wurtzite GaN (P63mc), Al on Ga's site next to Si on Ga's site, charge +1, Cs symmetry, local vibrational mode: the 7th highest of 9 found about its light atoms, in a phonon gap
functional: r²SCAN
remark: further local modes may be missing
share of the mode's kinetic energy (on the defect's Si): 0.36
share of the mode's kinetic energy (on an N 1.78 Å from the defect's Si, the highest in share of 3 such): 0.11
share of the mode's kinetic energy (on an N 1.79 Å from the defect's Si): 0.08
share of the mode's kinetic energy (on an N 1.78 Å from the defect's Si, the 2nd highest in share of 3 such): 0.05
share of the mode's kinetic energy (on an N 1.78 Å from the defect's Si, the 3rd highest in share of 3 such): 0.04
share of the mode's kinetic energy (on the defect's Al): 0.03